Computed values

DFT-PBEsol predicts that CrNi2Al3 (P4/mmm) (+1% biaxial strain in the (001) plane) (remark: not the ground state) has a volume per atom of 12 Å^3/atom.

DFT-HSE06 gives Sr2Ir (Fm-3m) a formation energy per atom of 0.0 eV per atom.

DFT-HSE06 predicts that Cr3C2 (Cmcm) (+3% biaxial strain in the (001) plane) has a DOS within ~0.2 eV of EF of 0.445 states/eV per atom, a strain-induced change in total energy of 29.44 meV/atom and a mean biaxial stress (tension positive) of 17.12 GPa.

DFT-r2SCAN gives Pt6MnMg5 (Immm) (remark: not the ground state) a unit-cell edge length a of 4.187 Å, a b of 7.009 Å, a length of lattice vector c of 12.56 Å, a volumetric mass density of 12.13 g/cm³ and a nearest-neighbor distance averaged over all atoms of 2.719 Å.

MS0 gives SnMoSe4 (Imm2) (remark: doubtful: it includes the strain energy of another functional's geometry) a formation energy per atom of -0.2 eV per atom.

MACE-MPA-0 (machine-learned potential) gives Ti3Co3NiPtAl2 (Cm) (-3.6% uniaxial strain along [010]) a strain-induced change in total energy of 5.073 meV/atom and an axial stress under uniaxial loading (tensile positive) of -2.796 GPa.

DFT-PBEsol predicts that In3P2As (P-4m2) (P-4m2 order with 44% unlike pairs) (remark: doubtful: the gap is so narrow that the bands may be inverted) has a mh* (harmonic average over directions) of 0.057 mₑ.

MACE-MPA-0 (machine-learned potential) gives ordered PbZr0.5Ti0.5O3 (Pmm2) (+0.75% biaxial strain in the (001) plane) a volume per atom of 15 Å^3/atom.

GW (G0W0@r²SCAN) predicts that SbAlBr6 (C2/m) has a computed bandgap energy of 4.8 eV.

DFT-r2SCAN predicts that CdCu2GeSe2Te2 (Fmm2) has a volume per atom of 26 Å^3/atom.

r²SCAN+D3(BJ) gives Ti2ZrS3Se3 (Cm) a volumetric mass density of 4.398 g/cm³, a nearest-neighbor distance averaged over all atoms of 2.479 Å, a unit-cell edge length a of 13.35 Å, a b of 3.562 Å, a length of lattice vector c of 8.634 Å and a β (conventional cell) of 106.9 deg.

DFT-r2SCAN predicts that In12AuPtSr2 (I4/mmm) has an incompressibility of 54 GPa.